{"formula": "Rb3YU2S6", "sg": "C2/m", "xc": "r2SCAN+rVV10", "nearest-neighbour Y–S distance [Å]": 2.78, "nearest-neighbour U–S distance [Å]": 2.83, "nearest-neighbour Rb–S distance [Å]": 3.30}
{"formula": "Y2CuFeO6", "sg": "P21/c", "xc": "r2SCAN+U", "conduction-band effective mass along b [m₀]": 1.4, "effective mass of electrons at an angle of 19° to the normal of the ab plane [m₀]": 2.9, "electron effective mass me* at 19° from a [m₀]": 4.1}
{"formula": "Nb7Rh", "sg": "R-3m", "xc": "r2SCAN meta-GGA", "stiffness coefficient c11 [GPa]": 270, "stiffness coefficient c12 [GPa]": 141, "stiffness coefficient c13 [GPa]": 154, "stiffness coefficient c33 [GPa]": 269, "stiffness coefficient c44 [GPa]": 71.2, "stiffness coefficient c14 [GPa]": 13.6}
{"formula": "CdTiTeO6", "sg": "P-31c", "xc": "r2SCAN meta-GGA", "Te 5p orbital occupancy per atom": 1.2, "DOS-weighted average of E − E_VBM over occupied Te 5p states [eV]": -5.09, "O 2p orbital occupancy per atom": 5.0, "DOS-weighted average of E − E_VBM over occupied O 2p states [eV]": -2.25}